[r2SCAN] NaO (R-3m): E_form = -0.81 eV/atom [measured: Na2O2 (P-62m): formation enthalpy -510.9 kJ/mol (298 K)]